A (100)-oriented surface of Cs3Rb2I5 (space group C2/m, No. 12) (22.9 Å thin film) was studied in PBEsol, where its electron affinity (EA) equals 1.83 eV.